Calculated properties

Compound, Space group, System, Theory, Result
FeTiRuO₆, P-31c, -, r2SCAN, magnon band width 147 meV
double perovskite Sr₂MgUO₆, -, Mg monovacancy (VMg), HSE06, (2+/4+) thermodynamic transition level above the valence band edge 0.03 eV; (2+/4+) thermodynamic transition level below the conduction band edge 4.00 eV; (+/2+) thermodynamic transition level above the valence band edge 0.80 eV; (+/2+) thermodynamic transition level below the conduction band edge 3.24 eV; (0/+) thermodynamic transition level above the valence band edge 0.90 eV; (0/+) thermodynamic transition level below the conduction band edge 3.14 eV